{"compound": "Mn diffusion in bulk Cu", "method": "rev-vdW-DF2", "remark": "the same calculation in r2SCAN missed its lab check", "relative energy of substitutional Mn, referenced to the most stable Mn state there [eV]": 0.00, "energy of the Mn_Cu–V_Cu pair relative to the most stable Mn state there [eV]": 1.11}